{"compound": "sphalerite-type AlN with 2.08% Ti occupancy of the cation sites and 2.08% C occupancy of the anion sites", "system": "0 GPa, Al47TiCN47 quasirandom supercell, single configuration", "method": "r2SCAN+rVV10", "effective coordination number of Al": 4.0, "mean bond length of Al [Å]": 1.893, "effective coordination number of Ti": 4.0, "mean bond length of Ti [Å]": 1.935, "effective coordination number of N": 4.0, "mean bond length of N [Å]": 1.893}
{"compound": "Hf0.5Zr0.5O2:(Al,H) in the polar Pca2₁ phase, 6.25% cation-site Al and 3.12% anion-site H", "system": "0 GPa, Hf15Zr15Al2O62H2 quasirandom supercell, single configuration", "method": "r2SCAN+rVV10", "effective coordination number of Al": 5.3, "mean bond length of Al [Å]": 1.919, "effective coordination number of Hf": 6.6, "mean bond length of Hf [Å]": 2.120, "effective coordination number of Zr": 6.6, "mean bond length of Zr [Å]": 2.136}
{"compound": "tetragonal (P42/nmc) Hf0.75Zr0.25O2 with Al on 6.25% of the cation sites and compensating vacancies on 1.56% of the O sites", "system": "stress-free, one quasi-random Hf23Zr7Al2O63 cell", "method": "r2SCAN+rVV10", "remark": "the tetragonal cell is distorted, and is tetragonal only on average", "effective coordination number of Al": 4.3, "mean bond length of Al [Å]": 1.825, "effective coordination number of Hf": 6.5, "mean bond length of Hf [Å]": 2.126, "effective coordination number of Zr": 6.6, "mean bond length of Zr [Å]": 2.144}
{"compound": "(Al, P) co-doped monoclinic Hf0.5Zr0.5O2 (P21/c) with 3.12% Al and 3.12% P on the cation sites", "system": "0 GPa, Hf15Zr15AlPO64 quasirandom supercell, single configuration", "method": "r2SCAN+rVV10", "effective coordination number of Al": 5.6, "mean bond length of Al [Å]": 1.950, "effective coordination number of Hf": 6.5, "mean bond length of Hf [Å]": 2.117, "effective coordination number of Zr": 6.5, "mean bond length of Zr [Å]": 2.131}
{"compound": "zinc blende AlN with Mg on 6.25% of the cation sites and Mo on 2.08% of the cation sites", "system": "stress-free, one quasi-random Al44Mg3MoN48 cell", "method": "r2SCAN+rVV10", "effective coordination number of Al": 4.0, "mean bond length of Al [Å]": 1.891, "effective coordination number of Mg": 3.9, "mean bond length of Mg [Å]": 2.034, "effective coordination number of Mo": 4.0, "mean bond length of Mo [Å]": 1.860}
{"compound": "rock salt AlN with B on 8.33% of the cation sites and Y on 8.33% of the cation sites", "system": "stress-free, one quasi-random Al40B4Y4N48 cell", "method": "r2SCAN+rVV10", "effective coordination number of Al": 5.5, "mean bond length of Al [Å]": 2.025, "effective coordination number of Y": 5.8, "mean bond length of Y [Å]": 2.250, "effective coordination number of B": 3.0, "mean bond length of B [Å]": 1.489}
{"compound": "layered hexagonal AlN co-doped with 8.33 cat% Mg and 8.33 cat% Hf, held flat", "system": "-3% biaxial strain relative to the wurtzite phase's (0001) plane, one Al40Mg4Hf4N48 SQS cell", "method": "r2SCAN+rVV10", "effective coordination number of Al": 3.2, "mean bond length of Al [Å]": 1.771, "effective coordination number of Mg": 3.5, "mean bond length of Mg [Å]": 1.912, "effective coordination number of Hf": 3.8, "mean bond length of Hf [Å]": 1.964}
{"compound": "layered hexagonal AlN co-doped with 8.33 cat% Ca and 8.33 cat% Ti, held flat", "system": "+1% biaxial strain relative to the wurtzite phase's (0001) plane, one Al40Ca4Ti4N48 SQS cell", "method": "r2SCAN+rVV10", "effective coordination number of Al": 3.7, "mean bond length of Al [Å]": 1.862, "effective coordination number of Ca": 4.6, "mean bond length of Ca [Å]": 2.158, "effective coordination number of Ti": 4.3, "mean bond length of Ti [Å]": 1.937}